Computed values

Calculations on Im-3m Ta(100) on P21/c TaON(11-1) with r2SCAN+rVV10 with HSE06 band edges (remark: this method failed a lab check: a barrier's change between two metals on one substrate) yield an electron barrier height of 0.38 eV and a hole barrier height of 2.70 eV.

Calculations on Hf2Ga3 on Si(111) with r2SCAN with HSE06 band edges (remark: this method failed its lab check) yield an electron barrier height of 0.38 eV and a hole barrier height of 0.74 eV.

Calculations on a Zr3Cu4Si2/GaSb(100) Schottky junction with r2SCAN with HSE06 band edges (remark: this method failed its lab check) yield an electron barrier height of 0.41 eV and a hole barrier height of 0.13 eV.

With r2SCAN+rVV10 with HSE06 band edges, we obtain for P6/mmm ThIr5(0001) on P63/mmc GaS(0001) (remark: this method failed a lab check: a barrier's change between two metals on one substrate) an electron barrier height of 0.65 eV and a hole barrier height of 1.63 eV.

With r2SCAN with HSE06 band edges, we obtain for Ta2B on GaN(0001) (remark: this method failed its lab check) an electron barrier height of -0.37 eV and a hole barrier height of 3.52 eV.

With r2SCAN+rVV10 with HSE06 band edges, we obtain for PdCoO2(01-12)/CaO2(001) (remark: this method failed a lab check: a barrier's change between two metals on one substrate) an electron barrier height of 2.88 eV and a hole barrier height of 2.23 eV.

With r2SCAN with HSE06 band edges, we obtain for an Au2Pb/ZnO(0001) Schottky junction (remark: this method failed its lab check) an electron barrier height of -0.03 eV and a hole barrier height of 2.53 eV.

Calculations on the Ga(010)/monolayer GaS contact with r2SCAN+rVV10 with HSE06 band edges (remark: this method failed a lab check: a barrier's change between two contacts, against spectra) yield an electron barrier height of 0.864 eV and a hole barrier height of 2.41 eV.

Calculations on Cs(110)/CuAlSe2(101) with r2SCAN+rVV10 with HSE06 band edges (remark: this method failed a lab check: a barrier's change between two metals on one substrate) yield an electron barrier height of 0.52 eV and a hole barrier height of 1.79 eV.

With r2SCAN with HSE06 band edges, we obtain for a Cr/InP(110) Schottky junction (remark: this method failed a lab check: a barrier's change between two contacts on one III–V crystal; this method failed a lab check: a barrier's change between two nitrides or other such compounds on Si or Ge) an electron barrier height of 0.39 eV and a hole barrier height of 0.95 eV. Experimentally, Cr on InP has a Schottky barrier for electrons of 0.45 eV (300 K, n-type, highest reported value).

Calculations on HfPd3 on CdSe(0001) with r2SCAN with HSE06 band edges (remark: this method failed its lab check) yield an electron barrier height of 0.09 eV and a hole barrier height of 1.32 eV.

Calculations on amorphous Ta2O5 on SiGe with r2SCAN with hybrid band edges (remark: a learned potential made the glass; this method failed its lab check) yield an electron tunneling barrier of 0.824 eV and a hole tunneling barrier of 3.975 eV.

Calculations on a TiSi2/BAs(110) Schottky junction with r2SCAN with HSE06 band edges (remark: this method failed a lab check: a barrier's change between two contacts on one III–V crystal; this method failed a lab check: a barrier's change between two nitrides or other such compounds on Si or Ge) yield an electron barrier height of 1.33 eV and a hole barrier height of 0.43 eV.

With r2SCAN with hybrid band edges, we obtain for amorphous Al0.7Nb0.3O1.8 on GaN (remark: a learned potential made the glass; this method failed a lab check: barrier for electrons) an electron tunneling barrier of 1.496 eV.

Calculations on Ca-terminated CaTiO3(010) (orthorhombic perovskite structure) with a Cu(111) overlayer with r2SCAN+rVV10 with HSE06 band edges yield an electron barrier height of 1.19 eV.

Calculations on a Sc3RuC4/SiGe(110) Schottky junction with r2SCAN with HSE06 band edges (remark: this method failed its lab check) yield an electron barrier height of 0.66 eV and a hole barrier height of 0.37 eV.

With r2SCAN with HSE06 band edges, we obtain for an In/AlN(10-10) Schottky junction (remark: this method failed its lab check) an electron barrier height of 2.39 eV and a hole barrier height of 3.22 eV.

Calculations on SrO-terminated SrTiO3(001) (cubic perovskite structure) with a RuAl(110) overlayer with r2SCAN+rVV10 with HSE06 band edges yield an electron barrier height of 0.82 eV.

With r2SCAN+rVV10 with HSE06 band edges, we obtain for Ba(110) on Hf-ended SrHfO3(101) (orthorhombic perovskite structure) an electron barrier height of 0.76 eV.

Calculations on CdF2(111) (fluorite structure) with a Ni(001) overlayer with r2SCAN+rVV10 with HSE06 band edges yield an electron barrier height of 0.50 eV.

With r2SCAN with hybrid band edges, we obtain for the SnxSi1−xO2 (x = 0.8)–GaN interface (remark: a learned potential made the glass; this method failed a lab check: barrier for electrons) an electron tunneling barrier of -0.427 eV.

Calculations on monolayer GaSe on TiN(110) with r2SCAN+rVV10 with HSE06 band edges (remark: the sheet didn't stay whole; this method failed a lab check: a barrier's change between two contacts, against spectra) yield an electron barrier height of 0.893 eV and a hole barrier height of 2.095 eV.

Calculations on PtCoO2(0001)/BaTiSi3O9(11-20) with r2SCAN+rVV10 with HSE06 band edges (remark: this method failed a lab check: a barrier's change between two metals on one substrate) yield an electron barrier height of 1.80 eV and a hole barrier height of 3.26 eV.

With r2SCAN with HSE06 band edges, we obtain for a Ru/Ga2AsSb(001) Schottky junction (remark: this method failed a lab check: a barrier's change between two contacts on one III–V crystal; this method failed a lab check: a barrier's change between two nitrides or other such compounds on Si or Ge) an electron barrier height of 0.14 eV and a hole barrier height of 0.28 eV.